Calculated properties

| Crystal | Case | Functional | Remark | Ir 4f7/2 BE (vs. EF, one-point calibration to experiment) [eV] | EB(Ir 4f7/2) − EB(substrate Ir 4f7/2) [eV] |
|---|---|---|---|---|---|
| bare Ir(111) | surface Ir atom (bonded to 9 Ir, and to N of the adsorbate; 0.2 Å above the adsorbate-free surface's top heavy atom; one of 2 alike) beside intact adsorbed Zr(NMe2)4, coverage 0.98 per nm² | RPBE ΔSCF on r2SCAN+rVV10 geometries | its lab check passed, but had no case like this | 60.68 | -0.12 |